First-principles data

According to rev-vdW-DF2//r2SCAN+rVV10, C2H2 adsorbed on bare monoclinic HfO2(-111) (coverage 0.76 per nm², intact) has an E$_{slab}$+ads − E$_{slab}$ − E$_{ads}$,free of -1.02 eV.

At the r2SCAN+rVV10 level, N$_{2}$H$_{4}$ on clean GaAs(110) (coverage 0.74 per nm², intact) (remark: this method missed its lab check) shows an E$_{slab}$+ads − E$_{slab}$ − E$_{ads}$,free of -1.46 eV.